Q: What does HSE06 on r2SCAN geometries give for an O atom (bonded to 2 In and 1 Ga at 1.83 to 2.18 Å) in amorphous InGaZnO4 of low density (5.53 g/cm³) (defect-free, quenched sample 7) (remark: such values missed their lab check; a learned potential made the glass)?
A: The ¹⁷O QCC (C_Q) is 4.65 MHz.